Simulation summary

| compound | symmetry | case | method | remark | result |
|---|---|---|---|---|---|
| InGe2TaTe8 | Cm, No. 8 | ε_[010] = +0.75%, uniaxial | rev-vdW-DF2 | - | density of states within about 0.4 eV of the Fermi energy 0.360 states/eV per atom; ΔE vs. the undeformed cell 0.120 meV atom⁻¹; tension-positive uniaxial stress 0.398 GPa |
| NbMn2Al | Fm-3m, No. 225 | lattice fixed to that of VMn2Al | DFT-r2SCAN | - | total magnetic moment per atom 0.50 μ_B/atom |
| K2AgTiF6 | Fm-3m, No. 225 | - | r2SCAN+rVV10 | doubtful: it includes the strain energy of another functional's geometry | E_f -2.88 eV atom⁻¹ |
| Ga6PN5 | P31m, No. 157 | under biaxial strain of +0.5% in the (0001) plane | PBE+D2 | - | theoretical bandgap energy 1.36 eV |